Simulation summary

## triclinic C<sub>22</sub>H<sub>22</sub>CoN<sub>4</sub>O<sub>6</sub> in P-1
r²SCAN+rVV10 results
energy above hull: 194 meV/atom
cohesive energy: 5.02 eV/atom
density: 1.53 g/cm³